First-principles data

HISS predicts that WOSCl6 (C2, No. 5) has a calculated HISS band gap of 1.69 eV and a calculated Eg^dir − Eg (HISS) of 0.02 eV.
HISS gives rhombohedral CsGeBr3 (R3m) a calculated HISS band gap of 1.74 eV and a calculated Eg^dir − Eg (HISS) of 0.00 eV.
HISS gives K3RhH4F10 (P-1, No. 2) a calculated HISS band gap of 5.79 eV and a calculated Eg^dir − Eg (HISS) of 0.00 eV.
HISS gives RbCl5 (P63/mmc) a calculated HISS band gap of 3.44 eV and a calculated Eg^dir − Eg (HISS) of 0.03 eV.
HISS predicts that CaSnSiS4 (Pnma, No. 62) has a calculated HISS band gap of 3.44 eV and a calculated Eg^dir − Eg (HISS) of 0.16 eV.
HISS gives Y2Be3Si6O18 (P6/mcc, No. 192) a calculated HISS band gap of 6.85 eV and a calculated Eg^dir − Eg (HISS) of 0.00 eV.